Calculated properties

Formula & System & Functional & Remark & Result \\
\hline
gaseous Ru(CO)2(tBu-dad) & name: dicarbonyl(1,4-di-tert-butyl-1,4-diazabutadiene)ruthenium & G0W0@ωB97X-D3(BJ)//ωB97X-D3(BJ) & not checked against measurements; a ground state's spin is unsure & IE of occupied level 31, numbered from the top with degenerate levels merged 19.0 eV; IE of occupied level 32, numbered from the top with degenerate levels merged 21.6 eV; IE of occupied level 33, numbered from the top with degenerate levels merged 22.4 eV; IE of occupied level 34, numbered from the top with degenerate levels merged 24.4 eV; IE of occupied level 35, numbered from the top with degenerate levels merged 25.3 eV; IE of occupied level 36, numbered from the top with degenerate levels merged 27.5 eV \\
gaseous Pd(hfac) & name: (hexafluoroacetylacetonato)palladium & G0W0@ωB97X-D3(BJ)//ωB97X-D3(BJ) & not checked against measurements & IE of occupied level 31, numbered from the top with degenerate levels merged 25.5 eV; IE of occupied level 32, numbered from the top with degenerate levels merged 32.6 eV; IE of occupied level 33, numbered from the top with degenerate levels merged 38.2 eV; IE of occupied level 34, numbered from the top with degenerate levels merged 41.0 eV \\
gaseous Fe(iPr-amd) & name: (N,N'-diisopropylacetamidinato)iron & G0W0@ωB97X-D3(BJ)//ωB97X-D3(BJ) & not checked against measurements; a ground state's spin is unsure & IE of occupied level 31, numbered from the top with degenerate levels merged 15.3 eV; IE of occupied level 32, numbered from the top with degenerate levels merged 15.5 eV; IE of occupied level 33, numbered from the top with degenerate levels merged 16.1 eV; IE of occupied level 34, numbered from the top with degenerate levels merged 16.3 eV; IE of occupied level 35, numbered from the top with degenerate levels merged 16.8 eV; IE of occupied level 36, numbered from the top with degenerate levels merged 17.4 eV \\